DFT results

[PBE] β-CuCl, (101̄0)-oriented surface, thickness t = 13.2 Å: E_vac − E_CBM = 4.25 eV
[HSE06+D4] SrCaSbI in P4/mmm, (110)-oriented surface, thickness t = 13.2 Å: E_vac − E_CBM = 2.94 eV